DFT results

With DFT (r2SCAN), we obtain for Pb$_{2}$(CO$_{3}$)F$_{2}$ (Pbcn) a rms displacement along one axis at 0 K (Pb) of 0.037 Å, a rms displacement along one axis at 0 K (C) of 0.058 Å, a rms displacement along one axis at 0 K (O) of 0.073 Å and a rms displacement along one axis at 0 K (F) of 0.071 Å.

With DFT (r2SCAN), we obtain for TbOsGa$_{3}$ intermetallic (Pm-3m) a plasma energy of 3.6 eV, a root mean square Fermi speed of 0.45 ×10⁶ m/s, a states of both spins at Fermi level of 0.41 per eV per atom, an electron phonon coupling lambda of 0.52, a transport electron phonon coupling of 0.51 and a phonon energy below which half of the transport coupling lies of 13 meV.

With DFT (r2SCAN), we obtain for Nb2Al (P42/mnm) (at 300 K) a median free path (heat carriers) of 100 nm, a median speed (heat carriers) of 3.4 km/s and a median lifetime (heat carriers) of 30 ps.

With DFT (r2SCAN), we obtain for copper iron tin sulfide (Cu$_{2}$FeSnS$_{4}$) (P-42m) (absolute temperature 300 K) a frequency below which heat is carried (50%) of 40 cm-1 and a frequency below which heat is carried (90%) of 74 cm-1.